Computed values

r2SCAN predicts that a (100)-oriented RbMoPO5Cl surface in P4/nmm, no. 129 (d_slab = 9.7 Å) has an average nearest-neighbor distance of 1.813 Å, an extent of the slab's atomic coordinates along the surface normal of 8.931 Å and a shortest interatomic contact of 1.478 Å.
optB88-vdW predicts that the (11-20) surface of CoPdSi4 in R-3m (3.9 Å film) (remark: doubtful: it includes the strain energy of another functional's geometry) has a γ_surf of 1.31 J/m^2.
r2SCAN predicts that the neutral phosphorus self-interstitial in InAl3PAs3 in Pm, no. 6 (32-atom simulation cell) has a calculated widest gap in the density of states around E_F of 0.319 eV and a calculated occupied-unoccupied gap of 0.000 eV.
HSE03+SOC predicts that a (010)-oriented Cd4ZnS4Se surface in Imm2, no. 44 (d_slab = 8.1 Å) has a CBM depth below vacuum of 3.96 eV.
HSE06+D3(BJ) gives niobium at the zirconium position (next to 6 S) in Zr2Sn3S7Se3 in P1, no. 1 (substitution level 1/4) (remark: doubtful) a calculated widest gap in the density of states around E_F of 0.796 eV.
EAM (force field) gives ZrTi3Pt4Pd8 in I4/mmm, no. 139 a shear modulus (VRH average) of 34.74 GPa, a polycrystalline Young's modulus (Hill) of 97.80 GPa, a Γ-point frequency of the computational cell's topmost phonon branch of 242.9 cm^-1, a ΔH_mix relative to ZrPtPd2 (P4/mmm) and TiPtPd2 (P4/mmm) of -8.248 meV/atom, an isotropic Poisson ratio (VRH) of 0.407 and a longitudinal wave velocity of the polycrystalline aggregate of 4.275 km/s.
r2SCAN predicts that Si substituting for Sb in In3SbS6 in P21/m (1 in 4) (remark: doubtful: the result may have an error that comes from the set-up or the analysis) has a mean dopant–neighbour distance over the 7 closest atoms of 2.852 Å.
rev-vdW-DF2 gives Ti3InAl2 in P4/mmm, no. 123 an electronic density of states near the Fermi level (within about 0.2 eV) of 0.854 states/eV per atom.
r2SCAN gives a 2D form of RhMn3Te8 in R-3m, no. 166 (number of layers: 1) a total magnetic moment per atom of 0.72 μ_B/atom.
HSE12 gives the (101) surface of Ga8Sn in I4/mmm (8.0 Å film) an electron work function of 4.25 eV.
HSE06 predicts that Sr3Si5 in P31m, no. 157 has an electronic density of states near the Fermi level (within about 0.4 eV) of 0.259 states/eV per atom.
PBEsol predicts that the (010) surface of LaCo2Ga5 in Immm (13.7 Å film) has an electron work function of 4.02 eV.